First-principles data

Ga substituting for Zr in baddeleyite (zirconia) (N↑ − N↓ equivalent to 2 μB at q = +1 and 1 μB at q = 0, higher-lying local minimum at q = 0) was studied in DFT (r2SCAN) (remark: the same atoms are lower as another defect; the host itself traps this carrier about as well; this method missed its lab check), where its transition level above valence band (+1/0) equals 0.01 eV and its transition level below conduction band (+1/0) equals 4.14 eV.